Computed values

Task: estimate the PET-OMAD-S (machine-learned potential) result for Ca3Zn4P4 (Immm).
Answer: ΔEf -0.64 eV/atom

Task: estimate the PET-OMat-S (machine-learned potential) result for monoclinic PtNiGeSi (Pm).
Answer: ΔEf -0.44 eV/atom